Calculated properties

Mg solute at the hcp Ru Σ7 (0001) twist grain boundary, solute on the Ru site 3.2 Å away from the interface plane, boundary area of 1.33 nm² per solute atom
functional: r2SCAN meta-GGA
remark: this method missed its lab check
solute binding energy relative to a substitutional site in bulk Ru, negative if bound: 0.09 eV

interfacial Cl in the Ru(0001)/β-Si3N4(0001) coincidence-lattice supercell, area per solute 1.58 nm², supercell with 25:3 surface cells, rotation angle 30°, in-plane strains in Si3N4 of 2.6% and 2.6%
functional: GGA-PBEsol
remark: not checked against measurements; an idealized interface, with no sites tried inside the Si3N4
solute binding energy at the most stable site relative to a substitutional site in bulk Ru, negative if bound: -3.40 eV